| Compound | Symmetry | System | measured | Functional | Magnetic moment [μ_B/atom] |
|---|---|---|---|---|---|
| VPd3 | I4/mmm | on the lattice of MnPd3 | - | LAK | 0.5 |
| MnNiP | P-62m | (0001) plane strained biaxially by +3%, remaining dimensions unchanged | - | LDA | 0.7 |
| hexagonal close-packed nickel | - | - | Ni (fcc, Fm-3m): saturation moment per atom = 0.62 μB | GGA-PBE | 0.6 |
| Fe4Pt | R-3m | in the Fe4Co lattice | - | GGA-PBE | 2.1 |